Computed values

Ag2CaSiSe2S2 [C2] by DFT (PBEsol) (remark: doubtful: the gap is so narrow that the bands may be crossed or inverted) → calculated electronic band gap 0.1 eV